Computed values

* zirconium mononitride (ZrN) (#225), interstitial palladium (Pd_i) diffusion: r²SCAN Bader charge of Pd in the lowest-energy configuration -1.22 e, magnetic moment of Pd in the lowest-energy state 0 Bohr magnetons, relaxation volume Ω_rel of the lowest-energy state 25.3 Å3, nearest palladium-nitrogen separation in the lowest-energy state 2.02 Å, nearest palladium-zirconium separation in the lowest-energy state 2.44 Å
* Ru2Al3 (#139), palladium dopant on an aluminum site (Pd_Al), the lowest of the inequivalent sites: r²SCAN net Bader charge of palladium -1.47 e, local magnetic moment on Pd 0 Bohr magnetons, relaxation volume 1.6 Å3, d_min(Pd-Al) 2.52 Å, d_min(Pd-Ru) 2.71 Å
* MoC (P-6m2), added Pd atom, having taken the site of one C, which it pushed off: r²SCAN net Bader charge of palladium -0.42 e, local magnetic moment on Pd 0 Bohr magnetons, relaxation volume 18.9 Å3, d_min(Pd-C) 2.01 Å, d_min(Pd-Mo) 2.34 Å
* bare Pd(111), surface Pd atom (bonded to 9 Pd, and to Hf of the adsorbate; level with the adsorbate-free surface's top heavy atom; one of 3 alike) beside intact adsorbed HfCl4, coverage 0.95 per nm²: r2SCAN on r2SCAN+rVV10 geometries ground-state partial charge on Pd from Bader analysis -0.14 e, atoms-in-molecules (AIM) charge on Pd with the core vacancy present and its charge counted 0.09 e
* molybdenum mononitride (MoN) (#62), palladium dopant on a nitrogen site (Pd_N): r²SCAN net Bader charge of palladium -0.78 e, local magnetic moment on Pd 0 Bohr magnetons, relaxation volume 13.4 Å3, d_min(Pd-Mo) 2.39 Å, d_min(Pd-N) 2.83 Å
* tungsten mononitride (WN) (#221), single additional Pd atom, having taken the site of one W, which it pushed off: r²SCAN net Bader charge of palladium 0.33 e, local magnetic moment on Pd 0.24 Bohr magnetons, relaxation volume 9.6 Å3, d_min(Pd-N) 2.09 Å
* Pd atom inserted into amorphous Ta75Si25, relaxed from the largest voids, mean over sites: r²SCAN (remark: a learned potential made the glass) QTAIM charge of Pd at the saddle point of the hop with the smallest migration barrier -1.25 e, atomic volume of Pd from Bader analysis, saddle point of the easiest hop 18.7 Å3, μ(Pd) at the saddle point, lowest-barrier hop 0 Bohr magnetons, nearest-neighbour distance of Pd at the saddle point of the lowest-barrier hop 2.40 Å
* vanadium mononitride (VN) (#187), interstitial palladium (Pd_i) diffusion: r²SCAN Bader charge of Pd in the lowest-energy configuration 0.17 e, magnetic moment of Pd in the lowest-energy state 0 Bohr magnetons, relaxation volume Ω_rel of the lowest-energy state 23.1 Å3, nearest palladium-nitrogen separation in the lowest-energy state 1.96 Å, nearest palladium-vanadium separation in the lowest-energy state 2.14 Å
* zirconium disilicide (ZrSi2) (#63), palladium diffusion by exchange with a vacancy, on Si's site, paired with a vacancy of Si, axes c < a < b: r²SCAN Bader charge of Pd in the lowest-energy configuration -0.81 e, magnetic moment of Pd in the lowest-energy state 0 Bohr magnetons, relaxation volume Ω_rel of the lowest-energy state -3.1 Å3, nearest palladium-silicon separation in the lowest-energy state 2.55 Å, nearest palladium-zirconium separation in the lowest-energy state 2.88 Å